DFT results

Compound	System	Method	Mean Bader charge on Zn atoms [e]	Mean Bader charge on La atoms [e]	Mean Bader charge on O atoms [e]
ZnO with 4.17% cation-site La doping compensated by 2.08% cation-site vacancies in the layered-hexagonal (h-BN-type) phase, layers held planar	no applied stress, one SQS realization with cell contents Zn₄₅La₂O₄₈	r²SCAN+rVV10	1.30	2.06	-1.31